Crystal; Space group; System; Method; Remark; Result
amorphous indium gallium zinc oxide (In:Ga:Zn = 1:3:6 in atomic ratio) with interstitial oxygen; -; at a site where it relaxes in charge state 0 to a peroxide ion, with O–Zn bonds of 1.96 and 1.98 Å on one O and 2.01 and 2.07 Å on the other; HISS; "a learned potential made the glass; not checked against measurements, and a related check on crystals missed; a single hole may be bound too weakly; one site in one model; includes a lasting rearrangement of the glass"; (-1/0) acceptor level below the conduction band 1.08 eV
an O vacancy near the interface of HfO2/SiO2 on Si0.75Ge0.25(001) strained to Si; -; 0.7 Å into the amorphous SiO2 from interface 1, the upper (001) face of Si0.75Ge0.25 against SiO2, total charge 0, reaction: Si-Si + HF → Si-F + H-Si; HISS + transition-state theory with a kT/h prefactor; "one path at one site in one model; not checked against measurements"; "base-10 logarithm of the zero-point-corrected forward rate in s⁻¹ at 125 °C -2.0; base-10 logarithm of the zero-point-corrected forward rate in s⁻¹ at 400 °C 4.3"
WO3 in the amorphous state; -; reaction W-O + H2O → W-OH + H-O of one molecule with one W-O bond, at one 1.69 Å bond picked as typical, with the attacked W bonded to 5 O, and the leaving O to 1 W, with the molecule beside it, before it reacts; r²SCAN+rVV10; "a learned potential made the glass; its cells are open ones, with large voids"; "Bader atomic charge Q of the attacked tungsten centre 3.02 e; leaving O Bader charge -0.81 e; net atomic charge of the molecule's O from Bader analysis -1.29 e; net atomic charge of the transferred H from Bader analysis 0.67 e"
rhodium interstitial in amorphous SrTiO3; -; in the 0 charge state, mean over the most stable site of each cell; r²SCAN+rVV10 on r²SCAN geometries; "not checked against measurements; a learned potential made the glass"; "solution energy with respect to elemental bulk Rh 2.45 eV; solution energy relative to a free Rh atom -3.34 eV"
α-alumina; -; Cl dopant on an O site complexed with a Cl dopant on an O site, charge +1, spin 1/2, about C1 symmetry, nucleus: Cl with 3 Al at 2.13 to 2.31 Å, part of the defect, 2.79 Å from the atom with the most spin; HSE06; this charge is never the stable one; "³⁵Cl nuclear quadrupole coupling constant e²qQ/h -14.0 MHz; nuclear quadrupole coupling asymmetry η 0.83; Voronoi atomic spin population ρ 0.000 electrons"
β-Si3N4(0001) with 6.0 NH2 and 6.0 NH per nm²; -; "band of the rock of NH2 bonded to Si (mixed with the wag of NH2 bonded to Hf and Si; the higher in wavenumber of 2 such; 2 modes per cell) at the reacting site after the step N-H* + HfBr4 → N-HfBr3* + HBr, 1.5 nm² cell"; r²SCAN+rVV10; the product may have lower forms; proportion of the band due to the named motion 59 %
AlN(0001) slab with three F adatoms per four first-layer Al atoms; -; "surface Al atom (bonded to 3 N; 2.1 Å below the adsorbate-free surface's top heavy atom) beside intact adsorbed AlMe3, adsorbate coverage of 1.00 per nm²"; PBEsol ΔSCF on r²SCAN+rVV10 geometries; "its lab check passed, but had no case like this; the slab has an unscreened polarization field; the slab's own field lowers the top's lines by roughly 0.55 eV against the substrate's; a bond of the surface opens"; binding energy offset of the aluminum 2p3/2 photoemission peak from the substrate's own peak 0.74 eV
reaction Mo(N(CH3)2)4* → Mo(CH3NCH2)(N(CH3)2)3* + H* on Si-terminated tetragonal MoSi2(112) precovered with 4.8 H per nm²; -; cell cross-section 1.65 nm^2; harmonic transition-state theory on optB88-vdW//rev-vdW-DF2; "the same calculation in rev-vdW-DF2 missed its lab check on clean surfaces' barriers; the surface itself rearranges; may be too fast, as any rise to the separated fragments isn't counted"; "log10(kf/s⁻¹) at 200 °C 4.2; log10(kf/s⁻¹) at 300 °C 5.8; log10(kf/s⁻¹) at 400 °C 6.9"
(Be, Sb) co-doped anatase TiO2 (1 Be_Ti + 2 Sb_Ti in 16 f.u.); -; lowest-energy configuration in the search, zero-stress geometry, symmetry P1, a ≤ b along the parent anatase axes, single-domain crystal at constant strain, 0 K; PBEsol; "the same calculation in r2SCAN+rVV10 missed its lab check; the cell is polar, so this may be a frozen ferroelectric's response"; "mean static relative permittivity 41.2; static dielectric constant ε0 in the a direction 58.1; static permittivity in the b direction 42.6; static permittivity parallel to the c axis 22.9"
α-cristobalite SiO2(101) with 4.9 single silanols per nm²; -; "reaction O-AlMeCl* + H → O-AlCl* + CH4 (ligand's removal by a hydrogen atom; following O-H* + AlMe2Cl → O-AlMeCl* + CH4; the grafted Al is bonded to one O and one OH of the surface), 1.63 nm² cell"; RPBE//r²SCAN+rVV10; not checked against measurements; "binding energy of the reactant to the surface (negative if bound) 0.07 eV; final-state energy with the by-product desorbed, referenced to the isolated reactants -1.16 eV; energy change on going from infinitely separated reactants to surface-bound products, before any desorb -1.07 eV; desorption energy E_des of the gaseous product -0.10 eV"
clean Ir(111); -; Hf atom (bonded to 4 N, and to 2 Ir of the surface) of intact adsorbed Hf(NEtMe)4, adsorbate coverage of 0.63 per nm²; RPBE ΔSCF on r²SCAN+rVV10 geometries; "its lab check passed, but had no case like this; its calibration, in a metal, may not carry over; less sure for a transition metal in a compound"; BE(Hf 4f7/2) relative to the Fermi edge with single-line experimental calibration 15.11 eV
Be_B-doped cubic BN (F-43m) at 3.12% B-site occupancy (2.7×10^21 cm^-3); -; neutral dopants in a periodic supercell, undoped r2SCAN lattice parameters, without SOC; LAK on r²SCAN geometries; not checked against measurements; "penetration of the Fermi level into the valence band 0.293 eV; εc − εF 5.787 eV"
*AlH(CH3)2 decomposition to *AlH(CH3) + *CH3 over the Al-terminated (110) facet of Al3Ti already covered by 15.0 F adatoms per nm²; -; cell cross-section 1.4 nm^2; r²SCAN+rVV10//rev-vdW-DF2; "the same calculation in rev-vdW-DF2 missed its lab check on clean surfaces' barriers; the layer has a lower arrangement that the search missed; the barrier may be too high, as the path starts above the reactants' lowest state; the saddle has no imaginary mode on a rigid slab; the surface itself rearranges; the layer rearranges into a higher form than its reference, and a lower one may exist; may include a further rebuilding of the surface; the saddle is mainly another motion than the bond's breaking; it binds differently on the clean surface; the clean surface's value is doubtful"; coverage-induced shift of the transition-state energy from its clean-surface value, both relative to the gas phase 2.17 eV
bare Al(111); -; "surface Al atom (bonded to 9 Al, and to C of the adsorbate; 0.1 Å above the adsorbate-free surface's top heavy atom) beside the adsorbed product of the step W(CO)6 → W(CO)5* + CO*, coverage 0.91 per nm²"; r²SCAN on r²SCAN+rVV10 geometries; the product may have lower forms; "net Bader charge of the aluminum atom in the ground state 0.61 e; atoms-in-molecules (AIM) charge on Al with the core vacancy present and its charge counted -0.72 e"
HCHO(ad) → HCO(ad) + H(ad) on EtCp/Ru(0001) (EtCp precoverage 1.9 × 10¹⁴ cm⁻²); -; cell cross-section 1.59 nm^2; optB88-vdW//rev-vdW-DF2; "the same calculation in rev-vdW-DF2 missed its lab check on clean surfaces' barriers; any barrier to entering the layer is left out"; transition-state energy relative to the gas-phase reactant -1.22 eV
amorphous mixed oxide of indium, gallium and zinc in the atomic proportions 5:1:6; -; "In atom (bonded to 6 O; 3.90 Å from the defect) at an O vacancy holding one H (charge +1; as H on metal; the missing O was bonded to 1 In and 2 Zn; nearest metals Zn at 1.9 Å, Zn at 2.0 Å, In at 2.3 Å, Zn at 2.8 Å and Zn at 3.1 Å)"; LAK on r²SCAN geometries; "such values missed their lab check, which had only other elements; a learned potential made the glass; includes a lasting rearrangement of the glass"; ¹¹⁵In NQCC (C_Q) 102 MHz
MgO (magnesium oxide); -; Sc dopant on a Mg site complexed with a Ti dopant on a Mg site, charge 0, spin 3/2, about C2v symmetry, nucleus: O with 4 Mg at 2.01 to 2.14 Å, 1 Sc at 2.12 Å and 1 Ti at 2.17 Å, 2.17 Å from the atom with the most spin, mean of 2 alike; r²SCAN on HSE06 geometries; in a test radical the isotropic part was over 25% off the all-electron value; "Fermi contact hyperfine coupling a_iso of ¹⁷O -1.31 MHz; axial component of the ¹⁷O hyperfine tensor, (A∥ − A_iso)/2 1.69 MHz"
elementary step AlH3Cl* + * → AlH3* + Cl* on Ni2Al3(10-11) with Al termination; -; -; optB88-vdW//rev-vdW-DF2; the same calculation in rev-vdW-DF2 missed its lab check; activation energy (Ea) relative to the adsorbed reactant state 0.29 eV
amorphous In-Ga-Zn oxide (In:Ga:Zn = 1:1:4); -; "Zn atom (neighbours O at 1.92, 2.00 and 2.12 Å; H at 1.63 Å; nearest metal Ga at 2.93 Å; 1.64 Å from the defect) at an O vacancy with one H 3.8 Å away (charge -1; as H on metal; the missing O was bonded to 1 In, 1 Ga and 2 Zn; the metals nearest to the vacant site are Zn at 1.6 Å, In at 1.6 Å, Zn at 2.1 Å, Zn at 2.4 Å and Ga at 2.9 Å)"; HSE06 on r²SCAN geometries; "such values missed their lab check; a learned potential made the glass; it may ionize in a larger cell; metals trap two of the electrons, and in HSE06 such forms are almost never as stable as charge +1; the sign means little, as η is near 1"; "C_Q(⁶⁷Zn) 24.5 MHz; asymmetry parameter of the nuclear quadrupole interaction 0.91"
hexagonal lanthanum oxide; P-3m1; Hf dopant on a La site complexed with an Y dopant on a La site, charge 0, spin 1/2, about C1 symmetry, nucleus: La with 7 O at 2.37 to 3.14 Å, with the most spin; PBEsol on HSE06 geometries; the isotropic part lacks core polarization; "isotropic part of the ¹³⁹La hyperfine tensor 60.9 MHz; anisotropic ¹³⁹La hyperfine coupling constant b (A∥ = a + 2b) 7.93 MHz"
O vacancy plus N close to the interface between orthorhombic-phase Hf0.5Zr0.5O2(100) and amorphous SiO2; -; 0.7 Å beyond interface 1, inside orthorhombic Hf0.5Zr0.5O2; HSE06; "one site in one model; the defect moves or rebonds away from this site; includes a wider rearrangement of the stack; its depth differs with its charge; this method missed its lab check"; ε(+5/+4) − E_VBM (orthorhombic Hf0.5Zr0.5O2) 1.78 eV
aqueous-phase oxidation of the silicon–germanium bond in SiH2(OH)-GeH3 (a model cluster for SiGe) using H2O2 as the oxidant along with HCl; -; +3 explicit H2O, [preassociated etchant] = 1 M, stepwise oxidation; PBE0-D3(BJ)/SMD//B3LYP-D4; "this method missed its lab check; ωB97M-V's barriers for Ge and SiGe are far above those from measured etch rates"; "ΔG‡(25 °C, largest rise from reactants or any earlier minimum) 70.3 kJ/mol; per-bond log10 TST rate (rate in s⁻¹) for 1 M preassociated etchant at T = 25 °C 0.5"
zinc blende AlN with C on 4.17% of the anion sites and O on 4.17% of the anion sites; -; Al48C2N44O2 cell at its equilibrium lattice parameters; HSE06 on r²SCAN+rVV10 geometries; not checked against measurements; energy difference from the wurtzite phase, E − E_wurtzite 52.8 meV per formula unit
bilayer of WSiGeN4 (N-Ge-N-W-N-Si-N from the bottom) on WSiGeN4 (N-Si-N-W-N-Ge-N from the bottom) midway between AbBcBbA BcCaCcB and AbBcBbA CaAbAaC stacking; -; stacking sequence read from the bottom up, capital letters denote anions; LDA; not checked against measurements; "E − E(AbBcBbA BcCaCcB) 11.82 meV per unit cell; interlayer distance between facing atomic planes 2.982 Å"
threefold-coordinated Al with a dangling bond (bonded to three N) near Si3N4/Al0.25Ga0.75N interfaces on polar Al0.25Ga0.75N faces; -; 0.7 Å into the Al0.25Ga0.75N from interface 1, the metal face, (0001), of Al0.25Ga0.75N against Si3N4, total charge 0, reaction: Al-H → bare Al + H on a nearby anion; HISS; "one path at one site in one model; not checked against measurements"; "ETS − EIS 2.60 eV; activation energy for the reverse reaction, Ea,r 0.14 eV; reaction energy (negative = exothermic) 2.46 eV"
F-43m GaAs with [Hg_Ga] = 1.4×10²¹ cm⁻³ (6.25% of Ga sites); -; neutral dopants in a periodic supercell, undoped r2SCAN lattice parameters, without SOC; HSE06 on r²SCAN geometries; not checked against measurements; "shift caused by doping in the lowest of the levels split from the top of the valence band -0.847 eV; spectral weight (SW) of the lowest of the levels split from the top of the valence band 8 %; doping shift ΔEv of the second-lowest-energy component of the split VB edge 0.230 eV; share of the valence-band-edge spectral weight in the second-lowest split level 89 %"
InAs (indium arsenide); -; La dopant on an In site, charge q = 0, n_def = 1×10²⁰ cm⁻³; HSE06 (partly with r²SCAN force constants) + T-matrix and Boltzmann transport; "the same calculation in r2SCAN missed its lab check; from a small supercell, whose images affect the defect strongly"; "average phonon-defect scattering rate at 0.5 THz due to force-constant changes only 0.65 ns⁻¹; average phonon-defect scattering rate at 1 THz due to force-constant changes only 94 ns⁻¹; average phonon-defect scattering rate at 1.5 THz due to force-constant changes only 83 ns⁻¹; average phonon-defect scattering rate at 2 THz due to force-constant changes only 38 ns⁻¹"
hexagonal SiC (silicon carbide); P6_3mc; interstitial oxygen at the basal 90° Shockley partial with an carbon core, 4H polytype, Burgers vector 1/3⟨1-100⟩, line along ⟨11-20⟩, glide plane (0001), core structure: glide set, with the single-period reconstruction, one defect per 12.3 Å of line; r2SCAN; -; "nearest-neighbor distance of O in bulk, q = 0 1.41 Å; Löwdin partial charge of O in the bulk for the 0 charge state -0.57 e; relaxation volume Ω_rel in the bulk for charge state 0 10.0 Å^3"
N substituting for O, with H added, near the a-SiO2/a-InGaZnO4 interface; -; a-InGaZnO4 side of interface 2, d = 6.3 Å; HSE06; "one site in one model; includes a wider rearrangement of the stack; an unsure charge correction; the passivant doesn't stay bonded at the defect; not checked against measurements"; binding energy Eb referenced to an isolated H atom, positive for a bound state, with the defect charge unchanged at +3 3.35 eV
cubic GaAs (gallium arsenide); F-43m; Au substituting for Ga at the Ga-core 60° perfect dislocation, Burgers vector 1/2⟨110⟩, line along ⟨110⟩, glide plane (111), core structure: glide set, with a 5/7 ring and a single period, one defect per 16.0 Å of line; r2SCAN; "this method missed its lab check in Si; includes the potential of a charged line, which depends on the cell"; "dislocation binding energy for a Fermi level 0.16 eV above the valence band maximum, positive if attractive 1.54 eV; dislocation binding energy for a Fermi level 0.72 eV above the valence band maximum, positive if attractive 1.65 eV"
amorphous mixed oxide of indium, gallium and zinc in the atomic proportions 10:1:1; -; "O atom (bonded to 2 In and 1 Zn; to 3 In and 1 Zn without the defect; 3.04 Å from the defect) at an O vacancy holding two H (charge 0; as two H on metals; the missing O was bonded to 3 In and 1 Ga; nearest metals Ga at 1.8 Å, In at 2.3 Å, In at 2.4 Å, In at 2.5 Å and In at 3.6 Å)"; HSE06 on r²SCAN geometries; "such values missed their lab check; a learned potential made the glass; includes a lasting rearrangement of the glass"; C_Q (e²qQ/h) of ¹⁷O 1.69 MHz
SiH2Cl2 adsorbed on hydroxylated monoclinic ZrO2(-111), with 2.3 terminal OH, 2.3 bridging OH and 2.3 H2O per nm²; -; coverage 0.75 per nm², reacted: split into SiH2 (on O) and 2 × Cl (on Zr), 2 Si-Cl bonds opened; ωB97M-V//r²SCAN+rVV10; "not checked against measurements; other products may be lower"; adsorption energy of the reacted state relative to the gas-phase molecule (negative if exothermic) -2.06 eV